Task: estimate the hybrid DFT (HSE06) result for a B dopant on a Si site (B$_\text{Si}$) (site 2 of 2) in ordered Sn$_{0.25}$Si$_{0.25}$Ge$_{0.5}$ [P-4m2] (site fraction 1/6) (remark: doubtful: it includes the strain energy of another functional's geometry).
Answer: substitution energy 1.35 eV

Task: estimate the DFT (r2SCAN) result for the (110) surface of MgY$_{2}$Au [P4/mmm] (t$_{film}$ = 10.4 Å).
Answer: surface energy σ 1.06 J/m2

Q: What does PET-MAD-S 1.6 (machine-learned potential) give for PdAu$_{4}$Ag$_{4}$ [I4/mmm]?
A: The E$_{f}$ is -0.07 eV atom⁻¹.

Q: What does r2SCAN+D3(BJ) give for the (001) surface of cristobalite-type GeO$_{2}$ [P4$_{1}$2$_{1}$2] (t$_{film}$ = 9.0 Å) (remark: doubtful: it includes the strain energy of another functional's geometry)?
A: The surface energy σ is 1.79 J/m2.

Q: What does DFT (PBEsol) give for the (010) surface of InGaN2 [Pmc21] (11.6 Å film)?
A: The conduction band minimum below the vacuum level is 4.39 eV.

Experimentally, KSO4 (P-1) has a formation enthalpy of -1961.1 kJ/mol for K2S2O8, or -1.6938 eV/atom.
Task: estimate the DFT (PBEsol) result for KSO$_{4}$ [P-1].
Answer: E$_{f}$ -1.59 eV atom⁻¹

Q: What does hybrid DFT (HSE06) give for the (11-20) surface of HfZrO [P3m1] (t$_{film}$ = 4.8 Å) (remark: doubtful: it includes the strain energy of another functional's geometry)?
A: The surface energy σ is 1.96 J/m2.

Task: estimate the DFT (r2SCAN) result for an Al dopant on a W site (Al$_\text{W}$) in beta-WP$_{2}$ (12.5% Al substitution).
Answer: DOS within ~0.4 eV of E$_{F}$ 0.206 states/eV per atom

Q: What does rev-vdW-DF2 give for a neutral Se-site vacancy (V$_\text{Se}$) (site 5 of 5) in ordered W$_{0.75}$Mo$_{0.25}$S$_{0.75}$Se$_{1.25}$ [P3m1] (36-atom supercell, referenced to the pure elements)?
A: The E$_{f}$ is 2.77 eV.

Task: estimate the HSEsol result for the (10-10) surface of Ti$_{2}$TaZn$_{6}$ [P6/mmm] (t$_{film}$ = 18.9 Å) (remark: doubtful: it includes the strain energy of another functional's geometry).
Answer: surface energy σ 1.89 J/m2

Q: What does DFT (r2SCAN) give for Al$_{3}$AsSb$_{2}$ [P6$_{3}$mc]?
A: The m$_{e}$* is 0.14 m_0.

Q: What does PBEsol+D3(BJ) give for Te$_{3}$Se$_{8}$IO$_{3}$ [P1] (widely separated impurity pair) (remark: doubtful: it includes the strain energy of another functional's geometry)?
A: The pair binding energy (negative = bound) is -0.993 eV.

Q: What does hybrid DFT (HSE06) give for the (010) surface of Zr3Ti2N5 [Immm] (6.7 Å film)?
A: The WF is 2.20 eV.

Task: estimate the WC result for the (11-20) surface of Y$_{5}$N [R-3m] (t$_{film}$ = 3.5 Å).
Answer: DOS within ~0.2 eV of E$_{F}$ 1.782 states/eV per atom

Q: What does DFT (r2SCAN) give for ordered Cd$_{0.125}$Hg$_{0.125}$Zn$_{0.75}$Se [Cm]?
A: The m$_{e}$* is 0.10 m_0.

Q: What does PBEsol+DMFT give for a (101)-oriented film of ZrTiAg (thickness ≈ 10 Å)?
A: The computed electronic band gap is 0.00 eV.

Q: What does DFT (PBEsol) give for Sc$_{3}$CoCu$_{2}$ [Cmmm]?
A: The DOS within ~0.4 eV of E$_{F}$ is 0.704 states/eV per atom, the spin polarisation in the vicinity of the Fermi level is 0.14 % and the maximum site-projected spin moment is 0.263 μ_B.

Q: What does DFT (r2SCAN) give for the (110) surface of Ta2Co2AlSb [I-42d] (4.1 Å film)?
A: The nearest-neighbor distance averaged over all atoms is 2.355 Å, the slab thickness between the outermost nuclei is 2.782 Å and the min. internuclear distance is 2.249 Å.

Task: estimate the PET-OMat-S (machine-learned potential) result for Co$_{4}$AlSi$_{3}$Ge$_{4}$ [I-42m].
Answer: average volume per atom 14.2 Å3/atom

Task: estimate the DFT (r2SCAN) result for a P dopant on a N site (P$_\text{N}$) (site 3 of 6) in ordered Zr$_{0.5}$Ti$_{0.5}$N [P4mm] (site fraction 1/24).
Answer: DOS within ~0.4 eV of E$_{F}$ 0.402 states/eV per atom

Q: What does DFT (r2SCAN) give for a neutral H interstitial defect (H$_\text{i}$) in LiLuTe$_{2}$ [P-3m1] (36-atom host supercell)?
A: The max. displacement of host atoms is 0.388 Å.

Task: estimate the PET-OMat-S (machine-learned potential) result for ZrTa$_{2}$C$_{3}$ [C2/c].
Answer: E$_{f}$ -0.77 eV atom⁻¹

Task: estimate the hybrid DFT (HSE06) result for a Zn dopant on a Cu site (Zn$_\text{Cu}$) in Zr$_{3}$NiCu$_{2}$Al$_{3}$ [P31m] (site fraction 1/6).
Answer: substitution energy -0.18 eV

Q: What does DFT (PBEsol) give for the (110) surface of MnRuIrGe [F-43m] (t$_{film}$ = 6.3 Å)?
A: The surface energy σ is 1.94 J/m2.

Q: What does DFT (PBEsol) give for a neutral Li vacancy in Rb2LiLuCl6 [Fm-3m] (40-atom cell, from the pure elements)?
A: The E$_{f}$ is 4.71 eV.

Task: estimate the r2SCAN+SOC result for Y4HfN5 [I4/m] (remark: doubtful: it includes the strain energy of another functional's geometry).
Answer: E$_{f}$ -1.98 eV atom⁻¹

Task: estimate the PBEsol+SOC result for a P dopant on a Te site (P$_\text{Te}$) in Na$_{3}$TeH [P6$_{3}$/mmc] (site fraction 1/6).
Answer: cell spin magnetic moment 0.982 μ_B, maximum site-projected spin moment 0.277 μ_B and magnitude of the largest atomic orbital magnetic moment 0.005 μ_B

Q: What does DFT (PBEsol) give for Cs$_{2}$Po$_{5}$ [C2/m]?
A: The average volume per atom is 44.0 Å3/atom.

Q: What does r2SCAN+rVV10 give for a neutral O vacancy in Sr2FeNiO6 [Fm-3m] (40-atom cell) (remark: doubtful)?
A: The DOS within ~0.4 eV of E$_{F}$ is 0.288 states/eV per atom, the spin polarisation in the vicinity of the Fermi level is -9.32 % and the cell spin magnetic moment is 18.18 μ_B.

Task: estimate the DFT (PBEsol) result for Zr$_{4}$Mn [I4/m].
Answer: DOS within ~0.2 eV of E$_{F}$ 1.084 states/eV per atom, shear modulus (VRH average) 32.14 GPa, Young's modulus (Voigt–Reuss–Hill average) 87.70 GPa, elastic tensor component C$_{11}$ 160.2 GPa, elastic tensor component C$_{12}$ 84.28 GPa and elastic tensor component C$_{13}$ 68.99 GPa

Q: What does hybrid DFT (HSE06) give for the (101) surface of RhCoP [P4/nmm] (9.0 Å film)?
A: The net magnetization is 0.44 μ_B/atom.

Task: estimate the r2SCAN+rVV10 result for the (110) surface of Mo$_{2}$RhNi [Pmmm] (t$_{film}$ = 8.8 Å).
Answer: surface energy σ 2.92 J/m2